First-principles data

Calculations on an O atom (bonded to 1 In and 2 Ga; 1.98 Å from the defect) at interstitial H (charge -1; as a hydroxyl; nearest metals Ga at 2.5 Å, In at 2.5 Å, In at 2.9 Å, In at 2.9 Å and Ga at 2.9 Å) in In-Ga-O in the amorphous phase (In:Ga at. ratio 2:1) with LAK on r²SCAN geometries (remark: such values missed their lab check; a learned potential made the glass; metals trap two of the electrons, and in HSE06 such forms are almost never as stable as charge +1; includes a lasting rearrangement of the glass) yield an electric quadrupole coupling constant C_Q of the O-17 nucleus of 3.69 MHz. With LAK on r²SCAN geometries, we obtain for an O atom (bonded to 2 Ga at 1.83 Å) in amorphous In-Ga oxide (In:Ga = 1:2) (defect-free, quenched sample 7) (remark: such values missed their lab check; a learned potential made the glass) an electric quadrupole coupling constant C_Q of the O-17 nucleus of 4.51 MHz. With LAK on r²SCAN geometries, we obtain for an O atom (bonded to 1 Ga and 2 Zn; to 1 In, 1 Ga and 2 Zn without the defect; 3.01 Å from the defect) at interstitial H (charge +1; as a hydroxyl; nearest metals Ga at 2.3 Å, Ga at 2.5 Å, Ga at 2.5 Å, Ga at 2.9 Å and Zn at 3.0 Å) in amorphous oxide with a metal composition of In:Ga:Zn = 2:3:1 (remark: such values missed their lab check; a learned potential made the glass; includes a lasting rearrangement of the glass; the sign means little, as η is near 1) an electric quadrupole coupling constant C_Q of the O-17 nucleus of -2.89 MHz. Calculations on an O atom (bonded to 3 Ga; 2.92 Å from the defect) at interstitial H (charge +1; as a hydroxyl; nearest metals Ga at 2.5 Å, Ga at 2.6 Å, In at 2.8 Å, Ga at 2.8 Å and Ga at 2.8 Å) in In-Ga-O in the amorphous phase (In:Ga at. ratio 1:5) with DFT (r2SCAN) (remark: such values missed their lab check; a learned potential made the glass; includes a lasting rearrangement of the glass) yield an electric quadrupole coupling constant C_Q of the O-17 nucleus of 5.55 MHz and an electric-field-gradient (EFG) asymmetry η of 0.29. With DFT (r2SCAN), we obtain for an O atom (bonded to 2 Ga and 1 Zn; 3.24 Å from the defect) at an O vacancy (charge 0; the missing O was bonded to 2 Ga and 1 Zn; nearest metals Ga at 1.3 Å, Zn at 1.8 Å, Ga at 2.4 Å, Ga at 2.9 Å and Zn at 3.5 Å) in amorphous Ga-Zn oxide (Ga:Zn = 5:1) (remark: such values missed their lab check; a learned potential made the glass) an electric quadrupole coupling constant C_Q of the O-17 nucleus of 5.93 MHz and an electric-field-gradient (EFG) asymmetry η of 0.48. Calculations on an O atom (bonded to 2 Ga and 1 Zn; 3.04 Å from the defect) at interstitial H (charge -1; as H on metal; nearest metals Zn at 1.6 Å, Zn at 1.8 Å, Ga at 3.1 Å, Ga at 3.2 Å and Zn at 3.3 Å) in Ga-Zn-O in the amorphous phase (Ga:Zn at. ratio 1:1) with HSE06 on r²SCAN geometries (remark: such values missed their lab check; a learned potential made the glass; usually not the lowest form at this charge) yield an electric quadrupole coupling constant C_Q of the O-17 nucleus of 4.29 MHz. Calculations on an O atom (bonded to 1 In and 3 Zn; 3.69 Å from the defect) at interstitial H (charge -1; as a hydroxyl; nearest metals Zn at 2.4 Å, Zn at 2.4 Å, Zn at 2.7 Å, Zn at 2.7 Å and Zn at 3.0 Å) in amorphous In-Zn oxide (In:Zn = 1:5) with DFT (r2SCAN) (remark: such values missed their lab check; a learned potential made the glass; it may ionize in a larger cell; metals trap two of the electrons, and in HSE06 such forms are almost never as stable as charge +1; includes a lasting rearrangement of the glass) yield an electric quadrupole coupling constant C_Q of the O-17 nucleus of 3.59 MHz and an electric-field-gradient (EFG) asymmetry η of 0.48. With LAK on r²SCAN geometries, we obtain for an O atom (bonded to 2 Ga and 1 Zn; 3.02 Å from the defect) at an O vacancy holding one H (charge -1; as H on metal; the missing O was bonded to 2 Ga and 1 Zn; nearest metals Ga at 1.6 Å, Zn at 1.8 Å, Ga at 3.1 Å, Zn at 3.4 Å and Ga at 3.5 Å) in amorphous Ga-Zn oxide (Ga:Zn = 2:1) (remark: such values missed their lab check; a learned potential made the glass; metals trap two of the electrons) an electric quadrupole coupling constant C_Q of the O-17 nucleus of 2.68 MHz. With DFT (r2SCAN), we obtain for an O atom (bonded to 1 In, 1 Ga and 2 Zn; 3.09 Å from the defect) at an O vacancy holding two H (charge 0; as one H on metal and a hydroxyl; the missing O was bonded to 3 In; nearest metals In at 2.0 Å, In at 2.2 Å, In at 2.3 Å, Zn at 3.0 Å and In at 3.2 Å) in InGaZnO₄ with an amorphous structure (remark: such values missed their lab check; a learned potential made the glass; includes a lasting rearrangement of the glass) an electric quadrupole coupling constant C_Q of the O-17 nucleus of -1.89 MHz and an electric-field-gradient (EFG) asymmetry η of 0.83. With HSE06 on r²SCAN geometries, we obtain for an O atom (bonded to 2 In and 1 Ga; 3.16 Å from the defect) at an O vacancy holding two H (charge +2; as one H on metal and a hydroxyl; the missing O was bonded to 2 In and 2 Ga; nearest metals Ga at 1.8 Å, In at 2.4 Å, Ga at 2.4 Å, In at 2.4 Å and Ga at 3.4 Å) in In-Ga-O in the amorphous phase (In:Ga at. ratio 3:1) (remark: such values missed their lab check; a learned potential made the glass) an electric quadrupole coupling constant C_Q of the O-17 nucleus of 6.87 MHz. Calculations on an O atom (bonded to 4 In at 2.07 to 2.41 Å) in amorphous In-Ga-Zn oxide (In:Ga:Zn = 4:1:1) (defect-free, quenched sample 7) with r²SCAN with semicore states (remark: such values missed their lab check; a learned potential made the glass) yield an electric quadrupole coupling constant C_Q of the O-17 nucleus of 2.51 MHz. With HSE06 on r²SCAN geometries, we obtain for an O atom (bonded to 2 In and 1 Ga; 3.59 Å from the defect) at an O vacancy (charge +2; the missing O was bonded to 1 In and 2 Ga; nearest metals Ga at 1.9 Å, Ga at 2.1 Å, In at 2.4 Å, In at 3.4 Å and In at 3.6 Å) in In-Ga-O in the amorphous phase (In:Ga at. ratio 1:1) (remark: such values missed their lab check; a learned potential made the glass) an electric quadrupole coupling constant C_Q of the O-17 nucleus of 5.38 MHz. With HSE06 on r²SCAN geometries, we obtain for an O atom (bonded to 2 In and 2 Zn; 3.18 Å from the defect) at an O vacancy with one H 3.8 Å away (charge -1; as H on metal; the missing O was bonded to 1 In, 1 Ga and 2 Zn; the metals nearest to the vacant site are Zn at 1.6 Å, In at 1.6 Å, Zn at 2.1 Å, Zn at 2.4 Å and Ga at 2.9 Å) in amorphous oxide with a metal composition of In:Ga:Zn = 1:1:4 (remark: such values missed their lab check; a learned potential made the glass; it may ionize in a larger cell; metals trap two of the electrons, and in HSE06 such forms are almost never as stable as charge +1) an electric quadrupole coupling constant C_Q of the O-17 nucleus of 4.88 MHz. With LAK on r²SCAN geometries, we obtain for an O atom (bonded to 2 In and 2 Ga at 1.92 to 2.24 Å) in amorphous In-Ga-Zn oxide (In:Ga:Zn = 3:2:1) (defect-free, quenched sample 7) (remark: such values missed their lab check; a learned potential made the glass) an electric quadrupole coupling constant C_Q of the O-17 nucleus of 3.24 MHz. Calculations on an O atom (bonded to 1 In, 1 Ga and 2 Zn; 3.12 Å from the defect) at an O vacancy holding one H (charge -1; as H on metal; the missing O was bonded to 2 In and 2 Zn; nearest metals In at 2.2 Å, In at 2.3 Å, Zn at 2.4 Å, Ga at 2.9 Å and Zn at 3.0 Å) in amorphous In-Ga-Zn oxide (In:Ga:Zn = 2:1:3) with DFT (r2SCAN) (remark: such values missed their lab check; a learned potential made the glass; it may ionize in a larger cell; metals trap two of the electrons, and in HSE06 such forms are almost never as stable as charge +1) yield an electric quadrupole coupling constant C_Q of the O-17 nucleus of 3.10 MHz and an electric-field-gradient (EFG) asymmetry η of 0.25. Calculations on an O atom (bonded to 3 Ga; 3.35 Å from the defect) at an O vacancy holding one H (charge +1; as H on metal; the missing O was bonded to 1 In and 2 Ga; nearest metals Ga at 2.1 Å, In at 2.5 Å, Ga at 2.6 Å, Ga at 3.2 Å and Ga at 3.4 Å) in amorphous oxide with a metal composition of In:Ga:Zn = 1:4:1 with LAK on r²SCAN geometries (remark: such values missed their lab check; a learned potential made the glass) yield an electric quadrupole coupling constant C_Q of the O-17 nucleus of 4.11 MHz. Calculations on an O atom (bonded to 3 In and 1 Zn; 3.82 Å from the defect) at an O vacancy (charge 0; the missing O was bonded to 3 In and 1 Zn; nearest metals In at 1.7 Å, Zn at 1.8 Å, In at 2.1 Å, In at 2.6 Å and Zn at 3.5 Å) in amorphous oxide with a metal composition of In:Ga:Zn = 2:1:2 with HSE06 on r²SCAN geometries (remark: such values missed their lab check; a learned potential made the glass) yield an electric quadrupole coupling constant C_Q of the O-17 nucleus of 2.28 MHz.